Computed values

Task: estimate the DFT-HSE06 result for triclinic Ca16 F7 N8 P1 (No. 2) (remark: the magnetic order is undecided).
Answer: magnetic moment 0.00 μB per atom

Task: estimate the DFT-r2SCAN result for triclinic Bi5 Co1 Fe4 O15 (No. 1).
Answer: magnetic moment 0.00 μB per atom